First-principles data

Cl₆K₂NaNp (P2₁/c) was studied in r²SCAN+rVV10, where its computed bandgap equals 1.90 eV. Within r2SCAN, LiNa₄O₆Re (C2/m) is found to have an average Bader volume of Na of 7.7 Å³, an average Bader volume of Li of 3.5 Å³, an average Bader volume of Re of 8.6 Å³ and an average Bader volume of O of 15.5 Å³. Within r2SCAN, MnRh₂Se₂Te₂ (C2/m) is found to have a computed bandgap of 0.00 eV. RaPa2S6 (P-31m) was studied in r²SCAN+rVV10, where its first-neighbor distance r(Pa–S) equals 2.64 Å and its first-neighbor distance r(Ra–S) equals 3.24 Å. Within r2SCAN, Al₂Sc₂Y (Cmcm) is found to have a wavelength of the reflectance dip of 450 nm and a minimum reflectance of the dip of 52 %. BrCaNSr (R3m) was studied in r²SCAN shifted to the HSE06 gap, where its ordinary refractive index at 589 nm equals 2.19 and its refractive index along the c axis at 589 nm equals 2.22. Within HSE06, B₂EuH₁₄N₂ (Pbcn) is found to have a computed smallest direct gap of 3.43 eV. K₃NS₂O₆·H₂O (P-1) was studied in r2SCAN, where its Vzz at the N nucleus equals 8.76 ×10²¹ V/m², its EFG asymmetry (N) equals 0.81, its N quadrupolar coupling constant CQ (absolute value) equals 4.33 MHz and its highest-frequency N NQR line equals 4.13 MHz.